β-Si<sub>3</sub>N<sub>4</sub>(0001) (6.0 NH<sub>2</sub>/nm², 6.0 NH/nm²), N atom (in BClH2N; bonded to 2 H and B; donating an H bond to N) of the adsorbed product of the step N-BCl2* + NH3 → N-BCl(NH2)* + HCl (earlier: BCl3 binds at N-H and loses Cl as HCl), surface concentration Γ = 0.67 nm⁻² / r2SCAN on r2SCAN+rVV10 geometries (remark: the product may have lower forms) / Bader charge on N in the ground state -1.67 e / Bader charge on N in the core-hole state, including the charge of the hole -1.47 e / gain in QTAIM electron population of the adsorbate due to the core hole (exaggerates the charge transfer) 0.19
AlN(10-10), with one NH2 on each top Al and one H on each top N, surface N atom (bonded to H and 3 Al; donating an H bond to N; 1.8 Å below the surface's top heavy atom; one of 6 alike) / r2SCAN on r2SCAN+rVV10 geometries / Bader charge on N in the ground state -2.06 e / Bader charge on N in the core-hole state, including the charge of the hole -1.62 e